Computed values

Pt$_3$La$_3$Si$_7$ [Amm2]; r2SCAN meta-GGA; reflectance (450 nm) 49 %; reflectance (550 nm) 52 %; reflectance (633 nm) 52 %; reflectance (650 nm) 52 %